MnFeCoSi (F-43m)
functional: DFT-r2SCAN
interband part of Im ε(ω) at a photon energy of 3 eV: 33
interband part of Im ε(ω) at a photon energy of 5 eV: 8.6

hexagonal Zr₂MnFe₃ (P6₃/mmc)
functional: DFT-r2SCAN
bulk modulus K: 128 GPa

CaMo2O4 (Fd-3m)
functional: DFT-HSE06
max. abs. magnetic moment per Mo atom (within atomic spheres): 1.73 μB

orthorhombic SrNi₅Zn₇ (Imm2)
functional: DFT-r2SCAN
number of electrons in occupied 3d states per Ni atom: 9.0
centre of gravity of the occupied Ni 3d states with respect to the Fermi energy: -1.72 eV
number of electrons in occupied 3d states per Zn atom: 10
centre of gravity of the occupied Zn 3d states with respect to the Fermi energy: -7.49 eV